DFT results

Q: What does DD-PBE0 on HSE06 geometries give for In on Hf's site next to Ta on Hf's site in monoclinic HfO2 in P21/c (charge -1, spin 1/2, about C1 symmetry, nucleus: Ta with 7 O at 2.01 to 2.23 Å, part of the defect and with the most spin) (remark: transition-metal guests' couplings missed their lab check; much of the isotropic part may be the PAW potential's error; the PAW potential made test molecules' isotropic parts too large; the orbital term is left out, and may be large; the isotropic part lacks core polarization)?
A: The isotropic part a_iso of the ¹⁸¹Ta hyperfine tensor is -532 MHz.